Simulation summary

When CuAl2O4 (Fd-3m) (-1% uniaxial strain along [111]) is calculated with MACE-MPA-0 (machine-learned potential), the E_strain is 0.735 meV atom⁻¹ and the uniaxial stress (+ tensile, − compressive) is -2.399 GPa.

When hexagonal PdPt2La3Mg3 (P-62m) (-0.5% biaxial strain in the (0001) plane) is calculated with PET-OMat-S (machine-learned potential), the E_strain is 0.217 meV atom⁻¹ and the mean in-plane normal stress in the tension-positive convention is -0.296 GPa.